Calculated properties

PET-OMAD-S (machine-learned potential) gives K2SnSe3 in P-1 (-1.5% biaxial strain in the (001) plane) an energy relative to the unstrained cell of 1.001 meV/atom and a mean in-plane stress, positive in tension of -0.338 GPa.
MACE-MPA-0 (machine-learned potential) predicts that Au6Sn2BiSb3 in Amm2 has a volume of 24.5 Å³/atom.
HSE predicts that Ca2MgY in P4mm has a calculated band gap of 0.00 eV.
r²SCAN predicts that Si2CGe in P-4m2 (at 2.5 GPa) has a volume of 14.8 Å³/atom.